Computed values

crystal; symmetry; method; remark; result
Tm5OsTe4; I4/m; r²SCAN+rVV10; 4f moments left out; "highest magnetic moment on any atom 0.05 μB; absolute spin polarisation at the Fermi level 72 %"
monoclinic CoGaSn₂Sb₃; Cm, #8; r²SCAN+rVV10; -; "highest magnetic moment on any atom 0.99 μB; saturation magnetic polarisation Js 0.00 T; absolute spin polarisation at the Fermi level 0.00 %; lowest energy among non-FM spin configurations, referenced to FM -14 meV per magnetic atom"